monoclinic Ag6Mn2O7 (P2/c, No. 13); PBE+U; energy of formation -0.74 eV per atom
tetragonal In2CdF4 (I4/mmm, No. 139); r2SCAN; energy of formation -1.98 eV per atom
rhombohedral InBP2 (R3m, No. 160); PET-MAD-S 1.6 (machine-learned potential); energy of formation 0.02 eV per atom
tetragonal InAgO (P-42m, No. 111); r2SCAN; energy of formation -0.30 eV per atom
monoclinic SbNbO4 (P21/c, No. 14); TPSS (remark: doubtful: it includes the strain energy of another functional's geometry); energy of formation -2.14 eV per atom
monoclinic ordered AgSbS1.5Te1.5 (Cm, No. 8); PBEsol; energy of formation 0.06 eV per atom
trigonal FeIr3Ni2Si3 (P3m1, No. 156); PBEsol; energy of formation -0.27 eV per atom
orthorhombic Sr2ZrPbO6 (Pmm2, No. 25); MACE-MPA-0 (machine-learned potential); energy of formation -2.57 eV per atom
tetragonal La2FeAlO6 (P4/mmm, No. 123); WC (remark: doubtful: it includes the strain energy of another functional's geometry); energy of formation -3.12 eV per atom
Mn2RuPtAs2 (Pmn21); PBEsol; energy of formation -0.15 eV per atom
VPtSe4 (P-3m1); LDA (remark: doubtful: it includes the strain energy of another functional's geometry); energy of formation -0.48 eV per atom
monoclinic TaSbO5 (Pm, No. 6); PBEsol; energy of formation -2.06 eV per atom
trigonal ordered Ta0.5Nb0.5SSe (P3m1, No. 156); PBE+D3(BJ); energy of formation -1.01 eV per atom
orthorhombic TiTaO4 (Cmmm, No. 65); WC; energy of formation -3.13 eV per atom
tetragonal ScBiO2Te (I4mm, No. 107); PBE; energy of formation -1.76 eV per atom
spinel Co2TiO4 (Fd-3m, No. 227); WC (remark: doubtful: it includes the strain energy of another functional's geometry); energy of formation -1.80 eV per atom [experiment: formation enthalpy = -1447 kJ/mol, or -2.1428 eV/atom (298 K)]
tetragonal AgLiBeS2 (I-4m2, No. 119); PW91 (remark: doubtful: it includes the strain energy of another functional's geometry); energy of formation -0.57 eV per atom
tetragonal Sr2HfSnO6 (P4/mcc, No. 124); r2SCAN; energy of formation -3.14 eV per atom
hexagonal GeC (P63/mmc, No. 194), NiAs-type starting geometry; r2SCAN (remark: doubtful: it includes the strain energy of another functional's geometry); energy of formation 1.37 eV per atom
tetragonal ordered GeZr0.5Ti0.5O3 (P4mm, No. 99); PBEsol; energy of formation -2.27 eV per atom
orthorhombic MnCoPtNi (Pmmm, No. 47); rev-vdW-DF2 (remark: doubtful: it includes the strain energy of another functional's geometry); energy of formation -0.13 eV per atom
cubic NiTi2 (Fm-3m, No. 225); r2SCAN; energy of formation 0.07 eV per atom [experiment: NiTi2 (Fd-3m): formation enthalpy = -20 kcal/mol (298 K)]
tetragonal ordered CdS0.5Se0.5 (P4/mmm, No. 123); PBEsol; energy of formation -0.49 eV per atom
Sc2AlN3 (P-3m1), P-3m1 order with 17% unlike pairs; PBEsol; energy of formation -1.77 eV per atom
cubic NiSi (Fm-3m, No. 225); MACE-MPA-0 (machine-learned potential); energy of formation 0.00 eV per atom [experiment: NiSi (Pnma): formation enthalpy = -89.6 kJ/mol (298 K)]
orthorhombic ordered BaZrS0.5Se2.5 (Amm2, No. 38); SevenNet-l3i5 (machine-learned potential); energy of formation -1.64 eV per atom
monoclinic Co3Al4 (C2/m, No. 12); PBE; energy of formation -0.17 eV per atom
trigonal Bi2SbTe3 (P-3m1, No. 164); LDA; energy of formation -0.05 eV per atom
tetragonal ordered Hf0.5Zr0.5SiO4 (I-4m2, No. 119); PBE (remark: doubtful: it includes the strain energy of another functional's geometry); energy of formation -3.17 eV per atom
orthorhombic Ag3Cu2NiSn2 (Pmm2, No. 25); PBE (remark: doubtful: it includes the strain energy of another functional's geometry); energy of formation 0.07 eV per atom
WReS3Se (P3m1); LDA; energy of formation -0.61 eV per atom
tetragonal YGe2TaO8 (I-4m2, No. 119); LDA (remark: doubtful: it includes the strain energy of another functional's geometry); energy of formation -2.70 eV per atom